First-principles data

[HSE06] SnSc2MgN4 (#25), neutral point defect V_N (next to 2 Mg, 2 Sc and 1 Sn), periodic cell with 32 atoms: calculated max. energy gap near EF = 2.049 eV, calculated HOMO-LUMO gap = 0.000 eV
[HSE06] kesterite SnZnCu2S4, point defect Ti_Zn, 1 of 5 replaced: calculated max. energy gap near EF = 1.235 eV, calculated HOMO-LUMO gap = 0.168 eV
[HSE06] PdNa2O3 (#12), neutral point defect V_Pd, periodic cell with 36 atoms: calculated max. energy gap near EF = 1.169 eV, calculated HOMO-LUMO gap = 0.411 eV, total spin moment ms of the cell = 4 Bohr magnetons, maximum atom-resolved spin moment = 0.738 Bohr magnetons
[r2SCANh] Cu2MgSiSSe3 (#8): calculated max. energy gap near EF = 2.144 eV, calculated HOMO-LUMO gap = 2.144 eV